| Compound | Symmetry | System | Functional | Result |
|---|---|---|---|---|
| Cd3Mg2S4Se | R3m | - | MACE-MPA-0 (machine-learned potential) | lowest optical phonon at the zone centre (negative if imaginary) 25.58 cm⁻¹ |
| WZn2CaO6 | R3 | - | DD-r²SCANH | computed band gap 5.19 eV |
| Ge5S3Te2 | C2/m | - | AK13 | hole mass (harmonic mean over directions) 0.060 m_e |
| FeMgF6 | R-3 | - | PBEsol | computed band gap 0.00 eV |
| AlGa3PSb3 | Cm | - | PBEsol | formation energy -0.16 eV/atom |
| LaCaNaF6 | P3 | (0001) biaxial strain, ε = -3% | HSE06 | computed smallest direct gap 9.905 eV |
| enargite-type copper thiophosphate | - | (001) biaxial strain, ε = +1.6% | PBEsol | lowest optical phonon at the zone centre (negative if imaginary) 66.66 cm⁻¹ |
| Ni4AlSb | F-43m | - | r2SCAN | formation energy -0.05 eV/atom |